Computed values

Within PET-OMat-S (machine-learned potential), MgMnCu4Cd2 (P4/mmm, no. 123) is found to have an elastic constant C44 of 60.33 GPa, a highest zone-centre vibration of the computed cell of 241.3 cm⁻¹, a Poisson's ratio (Hill average) of 0.358, a longitudinal speed of sound in a polycrystal of 3.997 km/s, a transverse speed of sound in a polycrystal of 1.877 km/s and an elastic Debye temperature of 253.7 K.